| Compound | Case | Theory | Remark | Result |
|---|---|---|---|---|
| one additional Br atom incorporated in an amorphous Ru₅₀Ta₅₀ matrix | in one cell, at the highest saddle of the easiest endless path, with nearby atoms Ru 2.43, Ta 2.49, Ta 2.50, Ru 2.53, Ta 2.62, Ru 2.70, Ru 2.76 Å away | r2SCAN | a learned potential made the glass | Bader atomic charge q(Br) -0.71 e; approximate volume change per added Br atom 22.3 Å³; Δr_max over all host atoms (found for Ta) 0.94 Å |
| one additional Br atom incorporated in an amorphous MoN matrix | in one cell, at the most stable site, with nearby atoms Mo 2.51, Mo 2.52, Mo 2.60, N 2.64, Mo 2.67, N 2.72 Å away | r2SCAN | a most stable site has a host atom moved to another place, and a lower one may have been missed; a learned potential made the glass | Bader atomic charge q(Br) -0.52 e; approximate volume change per added Br atom 11.1 Å³; Δr_max over all host atoms (found for N) 2.93 Å |
| one additional Br atom incorporated in an amorphous TiSi matrix | one periodic cell, energetically preferred site, d(Ti) = 2.56, 2.58, 2.61, 2.62, 2.77, 2.83 Å | r2SCAN | a most stable site has a host atom moved to another place, and a lower one may have been missed; a learned potential made the glass | Bader atomic charge q(Br) -0.91 e; approximate volume change per added Br atom 21.1 Å³; Δr_max over all host atoms (found for Si) 3.54 Å |